Computed values

LAK on r²SCAN geometries run on amorphous InGaZnO4 (cooled at 3 K/ps), O atom (bonded to 1 In and 2 Ga; 3.63 Å from the defect) at an O vacancy holding one H (charge -1; as H on metal; the missing O was bonded to 2 Ga and 1 Zn; nearest metals Zn at 1.4 Å, Ga at 1.4 Å, Ga at 2.0 Å, Zn at 3.4 Å and Zn at 3.7 Å) (remark: such values missed their lab check; a learned potential made the glass; it may ionize in a larger cell; metals trap two of the electrons, and in HSE06 such forms are almost never as stable as charge +1) finished: ¹⁷O quadrupolar coupling constant C_Q = 4.97 MHz